DFT results

formula & space group & case & method & remark & result \\
\hline
zincblende indium phosphide & F$\bar{4}$3m & S$_\text{P}$-C$_\text{P}$ associate, charge 0, Cs symmetry, local vibrational mode: the highest of 3, mainly a stretch of In-C & DFT (r2SCAN) & - & harmonic isotope shift ν(¹³C) − ν(¹²C) for substitution of the defect C atom -20.4 cm-1 \\
4H-silicon carbide & - & Mg$_\text{Si}$-As$_\text{Si}$ associate, 4H polytype, charge +1, Cs symmetry, local vibrational mode: the highest of 4, mostly of atoms other than the defect's Mg, in a phonon gap & DFT (r2SCAN) & its lab check passed, but had no case like this & ²⁴Mg → ²⁶Mg isotope shift of the harmonic frequency (defect Mg atom substituted) -1.7 cm-1; ¹²C→¹³C isotope shift of the harmonic frequency for one C atom 2.07 Å from the defect's Mg -18.6 cm-1 \\
zincblende gallium arsenide & - & Si$_\text{Ga}$ center, charge +1, Td symmetry, local vibrational mode: the only one, 3-fold degenerate & DFT (r2SCAN) & - & isotopic shift Δν in the harmonic approximation (³⁰Si relative to ²⁸Si at the Si atom of the defect) -10.2 cm-1 \\
monoclinic HfO2 & P21/c & Nb on Hf's site next to Si on Hf's site, charge +1, C1 symmetry, local vibrational mode: the 2nd highest of 2, mainly a stretch of O-Si & DFT (r2SCAN) & its lab check passed, but had no case like this; may lie within the host's longitudinal optical band & isotopic shift Δν in the harmonic approximation (³⁰Si relative to ²⁸Si at the Si atom of the defect) -6.7 cm-1; harmonic wavenumber shift Δν for ¹⁸O-for-¹⁶O substitution at one oxygen atom 1.66 Å from the defect's silicon -26.9 cm-1 \\
alpha-quartz silica & - & O$_\text{i}$-H$_\text{i}$ associate, charge +1, C1 symmetry, local vibrational mode: the highest of 3, mainly a stretch of O-H & DFT (r2SCAN) & rough, as the stretch pulls hard on its neighbours & Δω$_{harm}$ (H→D at the defect) -844.6 cm-1; harmonic H/D frequency ratio with the defect's H replaced by D 1.367; ν$_{harm}$(¹⁸O) − ν$_{harm}$(¹⁶O) for isotopic substitution of the defect O -11.6 cm-1 \\
α-Al2O3 & R-3c & Cl on O's site next to interstitial O, charge +1, C1 symmetry, local vibrational mode: the only one, mainly a stretch of O-O & DFT (r2SCAN) & its lab check passed, but had no case like this; the structure may be metastable in r2SCAN & ν$_{harm}$(¹⁸O) − ν$_{harm}$(¹⁶O) for isotopic substitution of the defect O -30.9 cm-1; harmonic ¹⁶O → ¹⁸O isotope shift for an O atom 1.42 Å from the defect O atom -28.8 cm-1 \\
silicon-I & - & S$_\text{Si}$-B$_\text{Si}$ associate, charge 0, C3v symmetry, local vibrational mode: the only one, 2-fold degenerate & DFT (r2SCAN) & - & change in harmonic wavenumber when the defect's boron-11 atom is replaced by boron-10 27.3 cm-1 \\
IGZO (InGaZnO$_4$) & P2/m & Zn$_\text{Ga}$-N$_\text{O}$ associate, Ga and Zn ordered in rows, charge +3, C1 symmetry, local vibrational mode: the highest of 3 & DFT (r2SCAN) & its lab check passed, but had no case like this & harmonic wavenumber shift Δν for ¹⁵N-for-¹⁴N substitution at the defect's nitrogen atom -22.6 cm-1 \\
hexagonal boron nitride & - & H$_\text{i}$-C$_\text{B}$ associate, at the measured lattice, charge 0, C3v symmetry, local vibrational mode: the only one, mainly a stretch of C-H & DFT (r2SCAN) & - & Δω$_{harm}$ (H→D at the defect) -825.0 cm-1; harmonic H/D frequency ratio with the defect's H replaced by D 1.362; harmonic isotope shift ν(¹³C) − ν(¹²C) for substitution of the defect C atom -8.6 cm-1 \\
wurtzite ZnO & P63mc & S on O's site next to Sn on Zn's site, charge +2, C3v symmetry, local vibrational mode: the 2nd highest of 2 found about its light atoms, 2-fold degenerate, in a phonon gap & DFT (r2SCAN) & its lab check passed, but had no case like this; further local modes may be missing & isotopic shift of the harmonic frequency on replacing the defect's ³²S with ³⁴S -7.3 cm-1 \\
wurtzite aluminum nitride & - & H$_\text{i}$-Sc$_\text{Al}$ associate, charge -1, Cs symmetry, local vibrational mode: the highest of 3, mainly a stretch of Sc-H & DFT (r2SCAN) & - & Δω$_{harm}$ (H→D at the defect) -503.2 cm-1; harmonic H/D frequency ratio with the defect's H replaced by D 1.398 \\
wurtzite GaN & P63mc & In on Ga's site next to interstitial H, charge -1, Cs symmetry, local vibrational mode: the 2nd highest of 3 & DFT (r2SCAN) & - & Δω$_{harm}$ (H→D at the defect) -373.0 cm-1; harmonic H/D frequency ratio with the defect's H replaced by D 1.373 \\
β-gallium(III) oxide & - & H$_\text{i}$-Hf$_\text{Ga}$ associate, charge 0, at a 6-fold site of Ga, Cs symmetry, local vibrational mode: the 3rd highest of 3 & DFT (r2SCAN) & - & Δω$_{harm}$ (H→D at the defect) -304.5 cm-1; harmonic H/D frequency ratio with the defect's H replaced by D 1.361 \\
monoclinic ZrO2 & P21/c & interstitial C, charge +4, C1 symmetry, local vibrational mode: the highest of 4 & DFT (r2SCAN) & its lab check passed, but had no case like this; the structure may be metastable in r2SCAN & harmonic isotope shift ν(¹³C) − ν(¹²C) for substitution of the defect C atom -43.5 cm-1 \\
beta-silicon nitride & - & Va$_\text{N}$-C$_\text{Si}$ associate, charge +1, Cs symmetry, local vibrational mode: the 2nd highest of 2 & DFT (r2SCAN) & - & harmonic isotope shift ν(¹³C) − ν(¹²C) for substitution of the defect C atom -27.9 cm-1 \\
diamond-cubic germanium & - & H$_\text{i}$-Si$_\text{Ge}$ associate, at the measured lattice, charge +1, C3v symmetry, local vibrational mode: the 4th highest of 4 & DFT (r2SCAN) & - & Δω$_{harm}$ (H→D at the defect) -0.1 cm-1; harmonic H/D frequency ratio with the defect's H replaced by D 1.000; isotopic shift Δν in the harmonic approximation (³⁰Si relative to ²⁸Si at the Si atom of the defect) -8.4 cm-1 \\